DFT results

Zr2HfS3Se3 [Cm, no. 8] by rev-vdW-DF2 -> volume 23.6 Å³ per atom
WV4Ti [F-43m, no. 216], tungsten-site chromium, site fraction 1/4 by WC -> density of states within about 0.4 eV of the Fermi level 1.417 states/eV per atom